Calculated properties

Within GGA-PBEsol, AgAu2Mg2ZnZr2 (No. 115) is found to have a lowest optical phonon frequency at Γ (imaginary shown as negative) of 43.58 cm^-1, a basal-plane ρ_e-ph at 300 K of 20.02 uOhm cm, a 300 K lattice-scattering resistivity along c of 22.47 uOhm cm, an electron-phonon coupling parameter of 0.234 and a mean free path of electrons at 300 K of 10.60 nm.
Within r2SCAN meta-GGA, FeCo5Te6 (iron cobalt telluride) (No. 148) is found to have a calculated E_g of 0.00 eV.
Within r2SCAN meta-GGA, ZrHfNi2Ge4 (zirconium hafnium nickel germanide) (No. 99) is found to have an average volume per atom of 16.0 Å³/atom.
Within r2SCAN meta-GGA, TaTiMoRh intermetallic (No. 99) is found to have an average volume per atom of 15.8 Å³/atom.
Within GGA-PBEsol, AgBrCl3In (No. 1) is found to have an average volume per atom of 31.3 Å³/atom.
YIr2Zn intermetallic (No. 160) was studied in HSE06 hybrid DFT, where its calculated E_g equals 0.00 eV.
Within MACE-MPA-0 (machine-learned potential), CrReNi8 intermetallic (No. 83) is found to have an average volume per atom of 11.4 Å³/atom.
Within GGA-PBEsol, LaAuAs (lanthanum gold arsenide) (No. 194) is found to have a bulk modulus K of 93 GPa.